First-principles data

Q: What does DFT-r2SCAN give for rhombohedral LaFeO3?
A: The crystal density is 6.624 g/cm3, the average nearest-neighbor distance ⟨d_NN⟩ is 2.086 angstrom, the a-axis length is 5.605 angstrom, the lattice constant c is 13.42 angstrom and the average distance between Fe and its 6 nearest neighbours is 2.009 angstrom.
Experimentally, LaFeO3 (orthorhombic perovskite, Pbnm setting, Pnma) has a density of 6.656 g/cm³ (X-ray density).

Task: estimate the DFT-PBEsol result for Ru2Rh2Co5Pt (space group No. 12).
Answer: crystal density 12.18 g/cm3, average nearest-neighbor distance ⟨d_NN⟩ 2.545 angstrom, a-axis length 8.428 angstrom, b 2.606 angstrom, lattice constant c 11.36 angstrom and lattice angle β of the conventional cell 101.3 deg

Task: estimate the DFT-PBEsol result for cubic Laves phase EuIr2.
Answer: crystal density 16.56 g/cm3, average nearest-neighbor distance ⟨d_NN⟩ 2.823 angstrom, a-axis length 7.550 angstrom and average distance between Ir and its 6 nearest neighbours 2.669 angstrom
Measurements on it find a = 7.566 Å (C15 Laves phase (Cu2Mg type)).

Task: estimate the DFT-r2SCAN result for ScPt4Au (space group F-43m).
Answer: crystal density 16.59 g/cm3, average nearest-neighbor distance ⟨d_NN⟩ 2.772 angstrom, a-axis length 7.425 angstrom and average distance between Pt and its 6 nearest neighbours 2.625 angstrom

Task: estimate the DFT-HSE06 result for CsRbSrSe2O8 (space group R3m).
Answer: crystal density 4.303 g/cm3, average nearest-neighbor distance ⟨d_NN⟩ 1.896 angstrom, a-axis length 5.880 angstrom, lattice constant c 22.89 angstrom, average distance between Rb and its 10 nearest neighbours 3.135 angstrom and average distance between Cs and its 10 nearest neighbours 3.145 angstrom

Task: estimate the DFT-r2SCAN result for Si2Ge (space group No. 96).
Answer: crystal density 3.737 g/cm3, average nearest-neighbor distance ⟨d_NN⟩ 2.398 angstrom, a-axis length 5.769 angstrom, lattice constant c 6.878 angstrom, average distance between Ge and its 4 nearest neighbours 2.423 angstrom and average distance between Si and its 4 nearest neighbours 2.405 angstrom

Q: What does HSE06+D3 give for Sb2SnTeSe4 (space group No. 1)?
A: The crystal density is 4.725 g/cm3, the average nearest-neighbor distance ⟨d_NN⟩ is 2.583 angstrom, the a-axis length is 6.770 angstrom, the b is 6.950 angstrom, the lattice constant c is 7.168 angstrom and the average distance between Se and its 2 nearest neighbours is 2.573 angstrom.

Q: What does DFT-r2SCAN give for SrHBr2 (space group No. 6)?
A: The crystal density is 3.872 g/cm3, the average nearest-neighbor distance ⟨d_NN⟩ is 2.422 angstrom, the a-axis length is 5.935 angstrom, the b is 4.706 angstrom, the lattice constant c is 8.073 angstrom and the lattice angle β of the conventional cell is 109.1 deg.

Q: What does DFT-r2SCAN give for YIr3AlB (space group No. 194)?
A: The crystal density is 12.76 g/cm3, the average nearest-neighbor distance ⟨d_NN⟩ is 2.497 angstrom, the a-axis length is 5.496 angstrom, the lattice constant c is 6.999 angstrom, the average distance between B and its 6 nearest neighbours is 2.362 angstrom and the average distance between Al and its 6 nearest neighbours is 2.362 angstrom.

Task: estimate the DFT-r2SCAN result for Ta3NbW4 (space group I4mm).
Answer: crystal density 16.86 g/cm3, average nearest-neighbor distance ⟨d_NN⟩ 2.772 angstrom, a-axis length 4.542 angstrom, lattice constant c 13.10 angstrom, average distance between Nb and its 14 nearest neighbours 3.000 angstrom and average distance between Ta and its 14 nearest neighbours 2.999 angstrom

Task: estimate the DFT-r2SCAN result for Ag2HgGeTe2S2 (space group No. 5).
Answer: crystal density 6.106 g/cm3, average nearest-neighbor distance ⟨d_NN⟩ 2.480 angstrom, a-axis length 8.673 angstrom, b 11.57 angstrom, lattice constant c 6.027 angstrom and lattice angle β of the conventional cell 133.4 deg

Task: estimate the DFT-PBEsol result for CuPdAu10 (space group No. 12).
Answer: crystal density 18.14 g/cm3, average distance between Pd and its 12 nearest neighbours 2.837 angstrom and average distance between Cu and its 12 nearest neighbours 2.824 angstrom